According to rev-vdW-DF2, the surface reaction cyclo[CH2CH2CH2CHCH](ads) → cyclo[CH2CH2CHCHCH](ads) + H(ads) on CoAl(110) with mixed Al/Co termination (remark: not checked against measurements) has a reaction energy relative to isolated adsorbed species, without coadsorbate interactions of -0.18 eV.